Computed values

Within r2SCAN, Ti8CoAu3 (P4/mmm) is found to have a ρλ figure of merit along the worst transport axis of 67.2 ×10⁻¹⁶ Ω m². HfCr3Pt12 (P4/mmm) was studied in r2SCAN, where its ρλ figure of merit along the worst transport axis equals 16.3 ×10⁻¹⁶ Ω m² and its current spin polarisation P equals 5 %. Sr8Pd3In4N5 (Immm) was studied in r2SCAN, where its ρλ figure of merit along the worst transport axis equals 257 ×10⁻¹⁶ Ω m² and its current spin polarisation P equals 22 %. Within r2SCAN+rVV10, SrRhPdBi2 (P21/m) is found to have a ρλ figure of merit along the worst transport axis of 31.7 ×10⁻¹⁶ Ω m².